Simulation summary

ScZrCo in Cm by r2SCAN meta-GGA => ΔE$_{f}$ -0.16 eV/atom
Fe$_{2}$InCl$_{8}$ in Cm by r2SCAN+U+rVV10 => ΔE$_{f}$ -1.11 eV/atom
C13H16N4O4S in P-1 by r2SCAN+rVV10 => ΔE$_{f}$ -0.21 eV/atom
Nb$_{2}$Cr in I4/mmm by r2SCAN meta-GGA => ΔE$_{f}$ 0.14 eV/atom
CuGaCr$_{4}$Te$_{8}$ in F$\bar{4}$3m by r2SCAN+rVV10 => ΔE$_{f}$ -0.42 eV/atom
LaRhPt in Imma by r2SCAN meta-GGA => ΔE$_{f}$ -0.97 eV/atom
Ca$_{2}$LuSbO$_{6}$ in C2/m by r2SCAN meta-GGA => ΔE$_{f}$ -2.92 eV/atom
Sc$_{3}$Ru in Cmcm by r2SCAN meta-GGA => ΔE$_{f}$ -0.36 eV/atom
Mg$_{3}$PdZn$_{2}$ in Cmmm by r2SCAN meta-GGA => ΔE$_{f}$ -0.32 eV/atom
C7H10FN3O3S in P-1 by r2SCAN+rVV10 => ΔE$_{f}$ -0.47 eV/atom
SrMnPu$_{2}$N$_{4}$ in Cmcm by r2SCAN meta-GGA => ΔE$_{f}$ -1.23 eV/atom
Ba$_{2}$Tb$_{2}$Co$_{4}$O$_{11}$ in P2 by r2SCAN+U => ΔE$_{f}$ -2.29 eV/atom
K$_{2}$TiSi$_{3}$O$_{9}$·H$_{2}$O in P2$_{1}$2$_{1}$2$_{1}$ by r2SCAN meta-GGA => ΔE$_{f}$ -2.65 eV/atom
HfTi$_{5}$Mn$_{4}$ in P4/mmm by r2SCAN meta-GGA => ΔE$_{f}$ -0.06 eV/atom
Sr$_{2}$HTeF in I$\bar{4}$m2 by r2SCAN meta-GGA => ΔE$_{f}$ -2.27 eV/atom
BaCa$_{2}$Ag in Cmcm by r2SCAN meta-GGA => ΔE$_{f}$ -0.14 eV/atom
LaIn$_{2}$Ga in P4/mmm by r2SCAN meta-GGA => ΔE$_{f}$ -0.54 eV/atom
Hf$_{3}$Ir$_{7}$Si$_{4}$ in C2/m by r2SCAN meta-GGA => ΔE$_{f}$ -1.01 eV/atom
YNi$_{2}$Al$_{3}$ in P6/mmm by r2SCAN meta-GGA => ΔE$_{f}$ -0.69 eV/atom
CaLaIr$_{2}$Al in Imm2 by r2SCAN meta-GGA => ΔE$_{f}$ -0.79 eV/atom
Ca$_{2}$Rh$_{5}$GaSi$_{2}$ in P4/mbm by r2SCAN meta-GGA => ΔE$_{f}$ -0.84 eV/atom
Ba2Pd3SnSb4 in P-4m2 by r2SCAN+rVV10 => ΔE$_{f}$ -0.76 eV/atom
CsSc(SO$_{4}$)$_{2}$ in P$\bar{3}$m1 by r2SCAN meta-GGA => ΔE$_{f}$ -2.22 eV/atom [experiment: CsSc(SO4)2 (phase not stated): formation enthalpy = -2592 kJ/mol]
C$_{7}$H$_{8}$O in P2$_{1}$ by r2SCAN+rVV10 => ΔE$_{f}$ -0.17 eV/atom
FeGa$_{2}$S$_{4}$ in I$\bar{4}$2m by r2SCAN meta-GGA => ΔE$_{f}$ -0.75 eV/atom
Sc$_{2}$Cu$_{2}$Zn$_{3}$ in C2/m by r2SCAN meta-GGA => ΔE$_{f}$ -0.32 eV/atom
Sc$_{2}$AuGa$_{2}$ in P4/mbm by r2SCAN meta-GGA => ΔE$_{f}$ -0.76 eV/atom
Fr$_{3}$ZnBr$_{5}$ in I4/mcm by r2SCAN+rVV10 => ΔE$_{f}$ -1.72 eV/atom
filled skutterudite LaCo$_{4}$P$_{12}$ by r2SCAN meta-GGA => ΔE$_{f}$ -0.56 eV/atom
La5RuAg in C2/c by r2SCAN meta-GGA => ΔE$_{f}$ -0.15 eV/atom
K$_{3}$Ni$_{2}$SbO$_{6}$ in C2/m by r2SCAN+U => ΔE$_{f}$ -1.61 eV/atom
C$_{13}$H$_{9}$BrN$_{2}$O$_{2}$ in P2$_{1}$ by r2SCAN+rVV10 => ΔE$_{f}$ -0.06 eV/atom